Computed values

Formula & Space group & Functional & Electronic density of states near the Fermi level (within about 0.2 eV) [states/eV per atom] & Degree of spin polarisation around EF [%] & Largest local magnetic moment (spin contribution) [Bohr magnetons] \\
\hline
hexagonal MnAuGa & P6_3/mmc & WC & 0.572 & -42.75 & 3.437 \\